## wurtzite gallium nitride (P6_3mc), scandium dopant on a gallium site complexed with the fluorine interstitial, charge 0, spin 1/2, about Cs symmetry, nucleus: Ga with 4 N at 1.95 Å, 1.95 Å from the atom with the most spin, mean of 2 alike
PBEsol on HSE06 geometries results
remark: this charge is never the stable one
⁶⁹Ga quadrupolar coupling constant CQ: 15.6 MHz
spin density integrated over the atom's Voronoi cell: -0.005 electrons

## beta-gallium(III) oxide, calcium dopant on a gallium site complexed with a gallium self-interstitial, charge +1, spin 1/2, on the Ga site with 6 O at a mean 2.00 Å, about C1 symmetry, nucleus: Ga with 4 O at 1.86 to 1.93 Å and 1 Ga at 2.47 Å, part of the defect, 2.47 Å from the atom with the most spin
DFT-HSE06 results
remark: this charge is never the stable one
⁶⁹Ga quadrupolar coupling constant CQ: 23.6 MHz
asymmetry of the EFG tensor: 0.32
spin density integrated over the atom's Voronoi cell: 0.184 electrons
s-projected spin magnetization within the atom's PAW sphere: 0.053 electrons
local p-channel spin population (PAW-sphere projection): 0.056 electrons
integrated d spin density inside the atomic PAW sphere: 0.029 electrons